Calculated properties

| formula | system | theory | remark | energy of the segregated solute minus that of the solute on a substitutional site in bulk Al [eV] |
|---|---|---|---|---|
| Mg segregated at the Σ5 (310)[001] symmetric tilt grain boundary in fcc Al | solute swapped for an Al atom 1.3 Å from the plane of the boundary, one per 1.01 nm² of boundary area | DFT-r2SCAN | this method missed its lab check | 0.11 |